First-principles data

Ag2Hf5Ta [P-4m2], uniaxial strain ∥ [001]: +1.2% / r²SCAN+SOC / density of states within about 0.2 eV of the Fermi level: 0.871 states/eV per atom
GaSrZn3 [I4mm], (110) plane strained biaxially by -0.75% / PBEsol / density of states within about 0.2 eV of the Fermi level: 0.447 states/eV per atom / energy relative to the unstrained cell: 0.832 meV/atom / mean in-plane stress, positive in tension: -0.730 GPa